1. Cs2TeCl4Br2 (I4/mmm): mBEEF hole effective mass (harmonic mean over directions) 1.729 m_0
2. Bi3InSe3Te3 (R3m): optPBE-vdW hole effective mass (harmonic mean over directions) 0.508 m_0
3. MgBeSi2As4 (I-4): r2SCAN hole effective mass (harmonic mean over directions) 0.271 m_0
4. TaIrSn (F-43m): r2SCAN hole effective mass (harmonic mean over directions) 0.681 m_0